With rev-vdW-DF2, we obtain for the iridium (100) surface with adsorbed CH₃ (1.19 nm² cell) (remark: at best metastable in rev-vdW-DF2; a forced packing, past saturation) a mean adsorption energy per adsorbate (negative if bound) (13.4 per nm²) of -1.26 eV.

Calculations on an adsorbate layer of CO on NiAl(100) with Al termination (1.0 nm² cell) with r2SCAN+rVV10//rev-vdW-DF2 (remark: not checked against measurements; at best metastable in rev-vdW-DF2; a forced packing, past saturation) yield a mean adsorption energy per adsorbate (negative if bound) (14.1 per nm²) of -0.72 eV and a mean adsorption energy per adsorbate (negative if bound) (16.1 per nm²) of -0.43 eV.

With rev-vdW-DF2, we obtain for an adlayer of CH₃ on Al-terminated D023-ZrAl₃(110) (1.47 nm² cell) (remark: not checked against measurements; the surface itself rearranges) a mean adsorption energy per adsorbate (negative if bound) (6.8 per nm²) of -2.05 eV and a mean adsorption energy per adsorbate (negative if bound) (10.2 per nm²) of -1.87 eV.

With optB88-vdW//rev-vdW-DF2, we obtain for an adlayer of chd on Al/Ru-terminated RuAl(110) (1.01 nm² cell, chd: 1,3-cyclohexadiene) (remark: not checked against measurements) a mean adsorption energy per adsorbate (negative if bound) (1.0 per nm²) of -2.00 eV, a mean adsorption energy per adsorbate (negative if bound) (2.0 per nm²) of -2.06 eV, a mean adsorption energy per adsorbate (negative if bound) (3.0 per nm²) of -1.63 eV and a mean adsorption energy per adsorbate (negative if bound) (3.9 per nm²) of -1.24 eV.